Calculated properties

Task: estimate the r²SCAN+rVV10 result for indium monoselenide (0001) [P-6m2] with a zirconia(111) [Fm-3m] overlayer.
Answer: work of separation 0.262 J/m², shortest distance across 3.22 Å and interface dipole 0.00834 eV

Task: estimate the r²SCAN+rVV10 result for hafnium silicate (100) [I41/amd] with a hafnium dihydride (101) [I4/mmm] overlayer (remark: this method failed a lab check: work of separation).
Answer: work of separation 1.39 J/m²

Task: estimate the r²SCAN+rVV10 result for the TiSe2 homobilayer (remark: this method failed a lab check: work of separation).
Answer: work of separation 0.332 J/m²

Q: What does r²SCAN+rVV10 give for P42/mnm RuIn3(100) on P21/c La2SiO5(100)?
A: The work of separation is 1.02 J/m², the shortest distance across is 2.17 Å and the interface dipole is 2.26 eV.